According to r2SCAN meta-GGA, AsIn (space group F-43m) (relaxed shear on the (111) plane in the [11-2] direction at a fixed hydrostatic pressure of −2 GPa, stress and strain measured from equilibrium at that pressure) has a strain normal to the plane (at 1.4% shear strain) of 0.0 %, a strain normal to the plane (at 3.5% shear strain) of 0.0 %, a strain normal to the plane (at 7% shear strain) of 0.0 %, a strain normal to the plane (at 10.5% shear strain) of 0.0 %, a strain normal to the plane (at 14% shear strain) of 0.0 % and a strain normal to the plane (at 17.5% shear strain) of 0.0 %.
According to r2SCAN meta-GGA, SrF2 (space group Fm-3m) (fluorite-type structure, in shear on (001) along [100], other stresses relaxed) has a strain normal to the plane (at 1.4% shear strain) of 0.0 %, a strain normal to the plane (at 3.5% shear strain) of 0.0 %, a strain normal to the plane (at 7% shear strain) of 0.1 %, a strain normal to the plane (at 10.5% shear strain) of 0.2 %, a strain normal to the plane (at 14% shear strain) of 0.3 % and a strain normal to the plane (at 17.5% shear strain) of 0.7 %.